According to HSE06, substitutional Cd on the Na site (site 1 of 2) in orthorhombic Na4TlI5 (Immm) (sublattice concentration 1/12) has a theoretical maximum gap around the Fermi energy of 1.543 eV, a theoretical energy gap between occupied and unoccupied states of 0.903 eV, a total magnetization of the cell of 1 μB and a max. atomic spin moment m_s of 0.483 μB.